Calculated properties

MgS in F-43m by PBE => net spin moment 0.00 μB per atom
CrOF2 in C2/c by r2SCAN+U+rVV10 => net spin moment 0.50 μB per atom
tetragonal ReNF in I4/m by PBE => net spin moment 0.00 μB per atom
Tc5SiB2 in I4/mcm by r²SCAN => net spin moment 0.00 μB per atom